[r2SCAN+rVV10] zinc-blende ZnS(110), with one H2S for each top Zn, a third of them split into SH and H, surface S atom (bonded to 2 H and Zn; donating 2 H bonds to S; 0.1 Å below the surface's top heavy atom; one of 4 alike) (remark: the surface is metastable, as it has a lower form): d_min(S–H) = 1.36 Å, maximum bond distance r_max(S–H) = 1.38 Å, d_S-Zn = 2.43 Å, min. donated HB length (H···S) = 2.25 Å